Calculated properties

compound	system	theory	remark	shift of the vacuum level from the unmodified surface (against the potential deep in the slab) [eV]
Ge(100)-(2×1) with singly H-capped dimer atoms and 1.6 O/nm² adsorbed	in-plane supercell area: 1.28 nm2	rev-vdW-DF2//r²SCAN+rVV10	a rebuilt layer, which a real surface needn't reach; r2SCAN+rVV10 missed its lab check on level shifts	0.06
diamond(111), with one H on each top C atom, after replacing 13.7 H per nm² by F	0.88 nm² cell	HSE06//r²SCAN+rVV10	r2SCAN+rVV10 missed its lab check on level shifts	3.93
Cl-substituted α-quartz SiO2(0001) (3.5 O nm⁻² removed from the clean siloxane surface, 2 Cl added per O removed)	in-plane supercell area: 1.44 nm2	RPBE//r²SCAN+rVV10	a rebuilt layer, which a real surface needn't reach	0.02
hydroxylated tetragonal SrTiO3(001) surface with SrO termination in reconstructed form, carrying OH that bridge two Sr and lattice OH, after 3.3 HCl per nm² have adsorbed	in-plane supercell area: 1.21 nm2	RPBE//r²SCAN+rVV10	a rebuilt layer, which a real surface needn't reach	1.44
rearranged form of fluorinated α-Al2O3(1-102), with terminal F and bridging F, after replacing 4.9 O per nm² by 2 F each	in-plane supercell area: 1.22 nm2	RPBE//r²SCAN+rVV10	a rebuilt layer, which a real surface needn't reach	0.93